Calculated properties

LDA predicts that Mg1 O6 Sn2 Zn1 [R3, no. 146] has a conduction-band effective mass of 0.25 mₑ.
PET-OMat-S (machine-learned potential) predicts that Fe3 Ni1 P1 [Pm3̄m, no. 221] has an elastic stiffness coefficient c11 of 260.5 GPa, an elastic stiffness coefficient c12 of 9.27 GPa and an elastic stiffness coefficient c44 of -14.10 GPa.
PBEsol gives Ge4 Se1 Sn4 Te7 [Cm, no. 8] (-1.5% equibiaxial strain in (100)) a strain energy Es of 2.886 meV per atom and an average in-plane stress (tensile positive) of -1.077 GPa.
PBE gives Ge3 Si1 Sn6 [R3m, no. 160] (-0.8% equibiaxial strain in (0001)) an ε⊥ (normal to the (0001) plane) of 0.459 %.
PBEsol predicts that Ag3 Al5 Cu4 [Cmm2, no. 35] has a cell parameter a of 4.830 Å, a lattice constant b of 8.422 Å, a lattice constant c of 8.762 Å, a density of 6.641 g/cm³, an average nearest-neighbor distance ⟨dNN⟩ of 2.524 Å and a minimum distance from Al to its nearest neighbors of 2.470 Å.
PBEsol gives C2 Ge1 Si3 [P3m1, no. 156] (under an applied pressure of 10 GPa) a cell parameter a of 2.988 Å, a lattice constant c of 18.90 Å, a density of 4.112 g/cm³, an average nearest-neighbor distance ⟨dNN⟩ of 2.003 Å, a minimum distance from Ge to its nearest neighbors of 2.402 Å and a longest Ge bond length in the first coordination shell of 2.988 Å.
PBE gives Ga1 In2 N1 Sb2 [P3m1, no. 156] an elastic stiffness coefficient c33 of 98.51 GPa, an elastic stiffness coefficient c44 of 19.88 GPa, a Poisson's ratio νH in the Hill approximation of 0.321, a polycrystalline longitudinal sound velocity of 3.603 km/s, an isotropic aggregate VS of 1.851 km/s and a ΘD (elastic) of 205.8 K.
PET-OMat-S (machine-learned potential) predicts that Mn2 Mo1 Ti1 [Fm3̄m, no. 225] has a GH of 100.3 GPa, a Hill Young's modulus EH of 260.9 GPa, an elastic stiffness coefficient c11 of 406.5 GPa, an elastic stiffness coefficient c12 of 123.8 GPa, an elastic stiffness coefficient c44 of 79.48 GPa and a Poisson's ratio νH in the Hill approximation of 0.301.
PBEsol gives LuGaO3 [P3m1] (-1.2% biaxial strain in the (0001) plane) (remark: doubtful) a cell parameter a of 3.264 Å, a lattice constant c of 6.457 Å and an average nearest-neighbor distance ⟨dNN⟩ of 1.958 Å.
PBE+D3 predicts that Mg1 O2 Zn1 [Cmmm, no. 65] has a ΔEf of -2.00 eV per atom.
WC predicts that O8 Ti3 V1 [Immm, no. 71] has a magnetic moment per atom of 0.08 Bohr magnetons per atom.
PBE+U gives Cu9 Gd2 Mn3 P7 [Pm, no. 6] a maximum atom-resolved spin moment of 6.880 Bohr magnetons.
PBE gives Al1 Ga1 In1 N3 [Cm, no. 8] (remark: doubtful) a reciprocal of the direction-averaged inverse hole effective mass of 0.457 mₑ.
PBE predicts that Ge1 Hf1 Nb1 O8 Si1 [Cm, no. 8] has a ΔEf of -2.43 eV per atom.
PBEsol predicts that Ni3 Pd1 Si4 [Pm, no. 6] (+0.75% equibiaxial strain in (001)) has a cell parameter a of 5.288 Å, a lattice constant b of 3.376 Å, a lattice constant c of 5.657 Å, a density of 6.492 g/cm³, an average nearest-neighbor distance ⟨dNN⟩ of 2.301 Å and a minimum distance from Pd to its nearest neighbors of 2.365 Å.
r²SCAN predicts that C3 Hf5 N3 Nb1 [P3m1, no. 156] (remark: doubtful: it includes the strain energy of another functional's geometry) has a ΔEf of -1.54 eV per atom.
PBE predicts that Cu1 Ni1 Zr1 [P6̄2m, no. 189] (+1.5% uniaxial strain parallel to [11̄00]) has a D(E) averaged from about 0.2 eV below to about 0.2 eV above EF of 0.734 states/eV per atom, a strain energy Es of 0.871 meV per atom and an axial stress under uniaxial loading (tensile positive) of 1.296 GPa.
PET-OMat-S (machine-learned potential) gives Fe1 Mn1 Pb2 Y2 [P4̄m2, no. 115] a GH of 20.45 GPa, a Hill Young's modulus EH of 55.51 GPa, an elastic stiffness coefficient c11 of 88.52 GPa, an elastic stiffness coefficient c12 of 51.97 GPa, an elastic stiffness coefficient c13 of 49.25 GPa and an elastic stiffness coefficient c33 of 107.1 GPa.
rev-vdW-DF2 gives Hf1 Te4 W1 [P3m1, no. 156] (under an applied pressure of 4 GPa) an average volume per atom of 25.4 Å^3/atom.
PBEsol gives Be1 O4 Zn3 [P3m1, no. 156] a reciprocal of the direction-averaged inverse hole effective mass of 0.702 mₑ.
PBE predicts that Ge1 S2 Sb2 Te2 [Imm2, no. 44] has a ΔEf of -0.07 eV per atom.
MEAM (force field) predicts that L12 MnNi₃ [Pm3̄m, no. 221] (-0.75% equibiaxial strain in (001)) has a strain energy Es of 0.851 meV per atom and an average in-plane stress (tensile positive) of -1.630 GPa.
PBEsol gives Pb2 S1 Se1 [P4̄m2, no. 115] (remark: doubtful) a reciprocal of the direction-averaged inverse hole effective mass of 0.587 mₑ.
r²SCAN+D3(BJ) predicts that Cl3 Hf1 [P6₃/mcm, no. 193] (remark: doubtful) has a D(E) averaged from about 0.2 eV below to about 0.2 eV above EF of 0.294 states/eV per atom.